trigonal Ba1 O6 Sb2 in P-31m | r2SCAN, with faces that a learned potential relaxed and DFT didn't | formation energy of a 5 nm particle, from slabs that a learned potential relaxed and DFT didn't -1.946 eV per atom